First-principles data

compound  symmetry  case  functional  remark  average volume per atom [Å^3/atom]
Pb4MnSe2Te3  I4mm  -2.4% biaxial strain in the (001) plane  GGA-PBEsol  not the ground state  28.3
ScHfIrCo  F-43m  -  GGA-PBEsol  -  15.9